DFT results

* SnGe2ZnO4 [Pmm2, no. 25]: HSE06@PBE computed band gap 1.99 eV
* In3Te2S, two-dimensional crystal: PET-OMat-S (machine-learned potential) (remark: doubtful: the cell and its end members may not have kept one structure) energy of mixing from InTe and InS as such sheets 5.834 meV/atom